DFT results

- MoOCl₄(ads) → MoOCl₃(ads) + Cl(ads) on Mo(110) at a Cl precoverage of 5.3 nm⁻², supercell area of 1.12 nm²: harmonic transition-state theory on r2SCAN+rVV10//rev-vdW-DF2 (remark: the same calculation in rev-vdW-DF2 missed its lab check on clean surfaces' barriers; the layer rearranges into a higher form than its reference, and a lower one may exist; it may split as it lands) log10 k_f(200 °C) in s⁻¹ 10.3, log10 k_f(300 °C) in s⁻¹ 10.8, log10 k_f(400 °C) in s⁻¹ 11.1, log10 of the backward rate constant in site⁻¹ s⁻¹ at 300 °C and unit coverages 5.7
- reaction cymene* + O* → cyclo[C(CH(CH3)2)CHCHC(CH2)CHCH]* + OH* on Ru(0001), cymene: p-cymene: harmonic transition-state theory on r2SCAN+rVV10//rev-vdW-DF2 (remark: the same calculation in rev-vdW-DF2 missed its lab check on barriers) base-10 logarithm of the per-site forward rate constant in s⁻¹ at 200 °C and unit coverages -0.3, base-10 logarithm of the per-site forward rate constant in s⁻¹ at 300 °C and unit coverages 2.1, base-10 logarithm of the per-site forward rate constant in s⁻¹ at 400 °C and unit coverages 3.8, log10 of the backward rate constant in site⁻¹ s⁻¹ at 300 °C and unit coverages 3.3
- reaction Rh(acac)(CO)2* + O* → Rh(CO)2* + CH3C(O)2CHC(CH3)O* on Rh(111), acac: acetylacetonate: harmonic transition-state theory on rev-vdW-DF2 (remark: this method missed its lab check on barriers; the saddle is only one stage's, and another may be higher; DFT didn't follow the whole path) base-10 logarithm of the per-site forward rate constant in s⁻¹ at 200 °C and unit coverages -4.2, base-10 logarithm of the per-site forward rate constant in s⁻¹ at 300 °C and unit coverages -1.2, base-10 logarithm of the per-site forward rate constant in s⁻¹ at 400 °C and unit coverages 1.0, log10 of the backward rate constant in site⁻¹ s⁻¹ at 300 °C and unit coverages 8.9
- the reaction cyclo[CCCH2CHCCCHCH2]* → CCHCH2CCCH2CHC* on Ir(211): harmonic transition-state theory on optB88-vdW//rev-vdW-DF2 (remark: the same calculation in rev-vdW-DF2 missed its lab check on barriers) log10 k_f(200 °C) in s⁻¹ 3.6, log10 k_f(300 °C) in s⁻¹ 5.3, log10 k_f(400 °C) in s⁻¹ 6.6, log10 k_b(300 °C) in s⁻¹, backward reaction 3.5